| crystal | space group | case | theory | result |
|---|---|---|---|---|
| magnesium aluminate spinel | Fd-3m | Ce_Al defect | DFT (r2SCAN) | closest cerium–oxygen distance, charge state +1 2.19 angstrom; Ce displacement from the ideal lattice site, charge state +1 0.00 angstrom; closest cerium–oxygen distance, charge state 0 2.27 angstrom; Ce displacement from the ideal lattice site, charge state 0 0.01 angstrom; closest cerium–oxygen distance, charge state -1 2.30 angstrom; Ce displacement from the ideal lattice site, charge state -1 0.04 angstrom |
| tetragonal zinc orthostannate | P4122 | Ce_Sn defect | DFT (r2SCAN) | closest cerium–oxygen distance, charge state 0 2.15 angstrom; Ce displacement from the ideal lattice site, charge state 0 0.13 angstrom |